hydroxyl-covered β-Ga2O3(010) surface bearing 5.8 terminal and 5.8 bridging OH groups nm⁻², reaction O-H* + ZrCp(NMe2)3 → O-Zr(C5H5)(NMe2)2* + HNMe2 (first ligand exchange), A = 1.37 nm² per surface cell by r2SCAN+rVV10 (remark: this method missed its lab check on barriers; a barrierless path may exist; a lower path may exist) -> activation barrier (from the adsorbed state) 0.19 eV, transition-state energy (relative to the separated reactants) -1.09 eV, reverse barrier (from the adsorbed products) 0.69 eV
gas-phase proton-transfer reaction SiH3N(CH3)2 + PH3 → PH2SiH3 + HN(CH3)2 by PW6B95-D3(BJ)//ωB97X-D3(BJ) (remark: the same calculation in ωB97M-V missed its lab check on activation energies) -> activation enthalpy at 298 K (from separated reactants, singlet path) 130.7 kJ/mol
polar orthorhombic (Pca21) Hf0.5Zr0.5O2 with Be on 3.12% of the cation sites and compensating vacancies on 1.56% of the O sites, (001) film at 0% biaxial strain, one quasi-random Zr16Hf15BeO63 cell, uniform polarization reversal through the tetragonal structure by DFT (PBEsol) (remark: not checked against measurements; the tetragonal structure is distorted) -> switching barrier 38.9 meV per formula unit, energy of the reversed state relative to the start, with the dopants left in place 16.0 meV per formula unit, spontaneous polarization (half the charge switched along c) 46.2 μC/cm²
Ir(111) (clean surface), ordered monolayer of the phosphonic acid C6H6F9O3P (R-PO(OH)2 → RPO3H* + ½ H2, R = 1H,1H,2H,2H-perfluorohexyl), 2.24 molecules/nm², 1 per cell by rev-vdW-DF2 (remark: this kind of calculation missed its lab check; such changes were mostly too negative) -> change in work function on coating -0.90 eV
a-In–Ga–Zn–O with cation ratio In:Ga:Zn = 3:2:1, O atom (bonded to 2 Ga and 2 Zn; 3.28 Å from the defect) at interstitial H (charge -1; as H on metal; nearest metals Zn at 1.7 Å, In at 1.8 Å, In at 2.6 Å, In at 3.3 Å and Ga at 3.7 Å) by DFT (r2SCAN) (remark: such values missed their lab check; a learned potential made the glass; usually not the lowest form at this charge) -> quadrupole coupling C_Q of ¹⁷O 3.72 MHz, field-gradient asymmetry η 0.44
pristine (001) facet of monoclinic-phase WO3, ordered monolayer of the phosphonic acid C6H2F5O3P (R-PO(OH)2 → RPO3H* + H*, R = pentafluorophenyl, H* on a surface anion) by optB88-vdW on rev-vdW-DF2 geometries (remark: not checked against measurements; a small difference, which magnifies errors; at one density or more, protons moved, so the layer isn't quite the equation's product) -> reaction energy per added molecule (on going from 1.84 to 3.69 per nm², negative if favourable) -2.7 eV
rutile (O2Ti), Mg_{Ti} center by r2SCAN with HSE06 band edges (remark: the host's gap is unsure; the carriers probably lie mostly on the host's atoms) -> transition level above valence band (0/-2) 0.29 eV
amorphous indium gallium oxide with an atomic In:Ga ratio of 3:1, O atom (neighbours Ga at 1.85 Å (which has 4 O), In at 2.14 Å (5 O), In at 2.18 Å (5 O); 2.61 Å from the defect) at an O vacancy (charge 0; the missing O was bonded to 3 In and 1 Ga; nearest metals In at 1.5 Å, In at 2.4 Å, Ga at 2.5 Å, In at 2.6 Å and In at 2.8 Å), broadening = 1 eV, energy calibrated to expt. ZnO peak by r2SCAN with a full core hole (remark: such values missed their lab check; a learned potential made the glass; it may ionize in a larger cell; includes a lasting rearrangement of the glass) -> onset of the O K-edge absorption (where the cross-section reaches 0.25 Mb) 531.55 eV, centroid of the O K-edge absorption (over 528 to 548 eV) 538.33 eV, peak energy of the O K-edge absorption (1st of 3 peaks) 533.0 eV, peak energy of the O K-edge absorption (2nd of 3 peaks) 536.5 eV, peak energy of the O K-edge absorption (3rd of 3 peaks) 547.2 eV
C (interstitial) at the C54-TiSi2 (101) twin GB, 2.49 nm⁻² solute, setting a < b < c by DFT (r2SCAN) -> shortest C-Si distance 1.85 Å, shortest C-Ti distance 2.09 Å, Bader charge of the C solute -2.78 e, expansion normal to the boundary, relative to the clean one 0.16 Å
Rh(111) (clean surface), ordered monolayer of the alcohol C12H26O (R-OH → RO* + ½ H2, R = dodecyl), 4.6 molecules/nm², 2 per cell by r2SCAN+rVV10 on rev-vdW-DF2 geometries (remark: this kind of calculation missed its lab check; such changes were mostly too negative) -> change in work function on coating -1.76 eV
cadmium telluride (CdTe), B_{i} center by r2SCAN+rVV10 with HSE06 band edges (remark: a lower state may be missing; a charge may not be stable) -> lowest stable charge -1 e
vapor-phase ligand metathesis of SnCl4 with SiF4 giving SnCl3F and SiClF3 by transition-state theory with Eckart tunneling on ωB97M-V//ωB97X-D3(BJ) (remark: not checked against measurements) -> log10 of the rate constant in cm³ molecule⁻¹ s⁻¹ (100 °C, high-pressure limit) -31.3, log10 of the rate constant in cm³ molecule⁻¹ s⁻¹ (200 °C, high-pressure limit) -27.7, log10 of the rate constant in cm³ molecule⁻¹ s⁻¹ (300 °C, high-pressure limit) -25.2, log10 of the rate constant in cm³ molecule⁻¹ s⁻¹ (400 °C, high-pressure limit) -23.5
amorphous indium zinc oxide with an atomic In:Zn ratio of 1:5, Zn atom (bonded to 4 O; 3.65 Å from the defect) at an O vacancy holding two H (charge +2; as one H on metal and a hydroxyl; the missing O was bonded to 4 Zn; nearest metals Zn at 1.7 Å, Zn at 2.0 Å, Zn at 2.2 Å, Zn at 2.6 Å and In at 3.1 Å) by DFT (r2SCAN) (remark: such values missed their lab check; a learned potential made the glass; includes a lasting rearrangement of the glass) -> quadrupole coupling C_Q of ⁶⁷Zn 14.1 MHz, field-gradient asymmetry η 0.46
hydroxylated α-Al2O3(0001), with 15.3 bridging OH per nm², band of the O-H stretch of OH bonded to two Al (one mode per cell) at the reacting site after the step O-SiMe3* + Al2Me6 → O-Al2Me5* + SiMe4 (earlier: SiMe3(NMe2) binds at O-H and loses NMe2 as HNMe2), 1.4 nm² cell by r2SCAN+rVV10 (remark: such values missed their lab check in r2SCAN+rVV10; the product may have lower forms) -> harmonic wavenumber 3859 cm-1, anharmonic wavenumber (Morse estimate) 3672 cm-1, harmonic wavenumber with D in place of H 2809 cm-1
organosilicate glass (SiCOH) with 25% of its bridges as Si-CH2-Si (Si32C16O48H32 model), reaction Si-C + HBr → Si-Br + H-C of one molecule with one Si-C bond, at a typical Si–C linkage of 1.85 Å, target Si bonded to 2 O and 2 C, leaving C to 2 H and 2 Si, with Si–C–X angles of 109°, 109° and 110° by rev-vdW-DF2 on r2SCAN+rVV10 geometries (remark: barely checked against measurements; the glass is a bond-switching model; probably about 0.2 eV too low, to judge by coupled cluster on molecules) -> transition-state energy (relative to the free gas and the empty glass) 1.47 eV, activation barrier (from the molecule's lowest state beside the bond) 1.19 eV
wurtzite BeO, F_{O}–v_{O} pair, ground-state structure at each charge state q by DD-r2SCAN (remark: not checked against measurements) -> lowest principal value of the elastic dipole (positive if it expands the crystal) (charge -1, Fermi level at the valence band top) 0.8 eV, middle principal value of the elastic dipole (positive if it expands the crystal) (charge -1, Fermi level at the valence band top) 1.0 eV, highest principal value of the elastic dipole (positive if it expands the crystal) (charge -1, Fermi level at the valence band top) 18.1 eV
a-In–Ga–Zn–O with cation ratio In:Ga:Zn = 2:3:1, O atom (bonded to 3 In and 1 Ga; 3.52 Å from the defect) at an O vacancy holding one H (charge -1; as H on metal; the missing O was bonded to 1 In and 2 Ga; nearest metals In at 1.8 Å, Ga at 1.8 Å, Ga at 2.4 Å, Zn at 2.8 Å and In at 2.9 Å) by LAK on r2SCAN geometries (remark: such values missed their lab check; a learned potential made the glass; metals trap two of the electrons, and in HSE06 such forms are almost never as stable as charge +1) -> quadrupole coupling C_Q of ¹⁷O 2.59 MHz
Si2N2O (amorphous, surface groups per nm²: 1.7 NH2, 3.4 OH, 3.4 NH), etch step (*NH)2(*O)Si(OH) + HF(g) → (*NH)2SiF(OH) + *OH (HF breaking the Si-O back bond, with a neighbouring group of the surface as the proton's relay), attack on the 1.66 Å bond of the Si with pre-reaction bonds to O (1.62, 1.66 Å) and N (1.70, 1.73 Å), in a cell of 1.18 nm² by RPBE//r2SCAN+rVV10 (remark: not checked against measurements; one patch of a glass that a learned potential made; one site of one small amorphous model; the surface is metastable, as it has a lower form) -> adsorption energy before reaction (negative if bound) -0.48 eV
the reaction SiCl4* → SiCl3* + Cl* on Si-terminated CoSi2(111) precovered with 1.3 iPr-amd per nm², 1.49 nm² cell, iPr-amd: N,N'-diisopropylacetamidinate by harmonic transition-state theory on rev-vdW-DF2 (remark: this method missed its lab check on clean surfaces' barriers; the saddle is mainly another motion than the bond's breaking; may be too fast, as any rise to the separated fragments isn't counted) -> log10 of the forward rate constant in s⁻¹ (200 °C) 2.0, log10 of the forward rate constant in s⁻¹ (300 °C) 3.8, log10 of the forward rate constant in s⁻¹ (400 °C) 5.1, log10 of the reaction probability per collision from the gas (300 °C, if the layer doesn't block it) -8.3
hydroxylated (0001) slab of wurtzite ZnO (bridging OH: 5.6 nm⁻²), adsorbed product of the step OH* + tBuOH → OtBu* + H2O, 0.92 nm⁻² coverage by r2SCAN on r2SCAN+rVV10 geometries (remark: the slab has an unscreened polarization field; the product may have lower forms) -> shift of the vacuum level by the adsorbate (relative to the adsorbate-free surface) 0.18 eV
bare (0001)-oriented Ru, band of the antisymmetric W-C stretch of C bonded to O and W (one mode per cell) at the reacting site after the step W(CO)6 → W(CO)5* + CO*, in-plane cell area of 1.0 nm² by DFT (PBEsol) (remark: not checked against measurements; the product may have lower forms) -> infrared intensity (per cell, field normal to the surface) 0.4 km/mol
reaction HF* → F* + H* on Si-terminated MnP-type RhSi(011) (axes b < a < c) precovered with 10.1 F per nm², in-plane cell area 1.58 nm² by harmonic transition-state theory on r2SCAN+rVV10//rev-vdW-DF2 (remark: the same calculation in rev-vdW-DF2 missed its lab check on clean surfaces' barriers; the layer has a lower arrangement that the search missed; the surface itself rearranges; counts from the reactant's rearranged layer; the top may be too high, as its layer is in a higher form than the reactant's; may include a further rebuilding of the surface; any barrier to entering the layer is left out) -> log10 of the reaction probability per collision from the gas (300 °C, if the layer doesn't block it) -1.8
single Mn adatom on bare W-terminated WC(0001), unreacted with the surface by r2SCAN+rVV10 (remark: this method missed its lab check) -> binding energy against the free atom (positive if bound) 3.06 eV
Mg substituting for Rh at the Σ3 (112)[1-10] symmetric tilt grain boundary in CsCl-type RhAl, one solute atom per 0.87 nm² by DFT (r2SCAN) (remark: not checked against measurements) -> Rice-Wang change in the work of separation per solute atom (negative if embrittling) (solute at its most stable site on either fracture surface) -1.75 eV, change in the work of separation per area (solute at its most stable site on either fracture surface) -0.32 J/m², free-surface segregation energy from a substitutional site in bulk RhAl (negative if bound) (solute at its most stable site on either fracture surface) -2.88 eV
Cl/Ge(100) at a coverage of 6.3 nm⁻² (substrate initially bare with p(2×2) buckled dimers), recoil ejection of GeCl from the surface, GeCl group with 3 Ge–Ge bonds to the solid and its Ge at 2.03 Å below the outermost atom, launched as a whole with 6.591 eV along the outward normal, 1.28 nm² surface cell, T = 0 K, single trajectory by r2SCAN molecular dynamics -> rise of the GeCl (at 166.52 fs) 3.54 Å, rise of the GeCl (at 202.25 fs) 4.00 Å
gas-phase reaction GaMe2(iPr) → GaMe2 + iPr by a collision-limit estimate on CCSD(T)//PBE0-D3(BJ) (remark: not checked against measurements) -> log10 of an upper bound on the high-pressure rate constant in s⁻¹ (400 °C) -2.8
the gas-phase ion-pair formation e⁻ + AlH(NMe2)2 → AlH(NMe2)⁻ + NMe2⁺ (rearranged) + e⁻ by CCSD(T)//ωB97X-D3(BJ) (remark: not checked against measurements) -> thermochemical threshold energy at 0 K 8.60 eV
the gas-phase dissociative ionization e⁻ + Cr(CO)4(PMe3) → Cr(CO)4 + PMe3⁺ + 2 e⁻ by ωB97M-V//ωB97X-D3(BJ) (remark: not checked against measurements) -> thermochemical threshold energy at 0 K 9.60 eV
zircon-type O4SiZr, Pd_{i} center by DD-RSH-CAM (remark: a lower state may be missing; less sure for a partly filled d or f shell; this method missed its lab check) -> transition level above valence band (+4/+3) 1.36 eV, transition level below conduction band (+4/+3) 6.63 eV, transition level above valence band (+3/+2) 2.00 eV, transition level below conduction band (+3/+2) 6.00 eV, transition level above valence band (+2/+1) 3.26 eV, transition level below conduction band (+2/+1) 4.73 eV
indium phosphide (InP), P_{i} center, spin magnetic moments of 1 and 0 μB in charge states 0 and -1, respectively by HISS (remark: this method missed its lab check) -> transition level above valence band (0/-1) 1.52 eV, transition level below conduction band (0/-1) 0.21 eV
AlClI2 adsorbed on the Al/Cu-terminated (001) surface of η2-CuAl, indexed with b < c < a by detailed balance with unit sticking on RPBE//rev-vdW-DF2 (remark: the same calculation in rev-vdW-DF2 missed its lab check on binding energies) -> log10 of the desorption rate constant in s⁻¹ (200 °C) 2.6, log10 of the desorption rate constant in s⁻¹ (300 °C) 5.1, log10 of the desorption rate constant in s⁻¹ (400 °C) 6.8
germanium dangling bond back-bonded to three O atoms with an F atom added, near the interface of GeO2 on germanium(111), 5.9 Å into the a-GeO2 from interface 2 by hybrid DFT (HSE06) (remark: one site in one model; the site was built around H, so may be tight; a lower structure may be missing; not checked against measurements) -> binding energy (positive if bound) relative to interstitial F 5.9 Å into the amorphous GeO2 (Fermi level at the CBM of Ge) 1.90 eV